{"formula": "Ag₂BeSiS₄", "sg": "Pc", "xc": "r²SCAN", "V/N [Å³ per atom]": 19.2}